* ZrZnSb2 in Pmmn: r2SCAN atomic volume 22.4 Å³/atom
* Sr2La2Mg2TaSbO12 in P1: r²SCAN+U, scaled to measurement photoluminescence (PL) emission energy of divalent manganese from r2SCAN with a Hubbard U correction 1.55 eV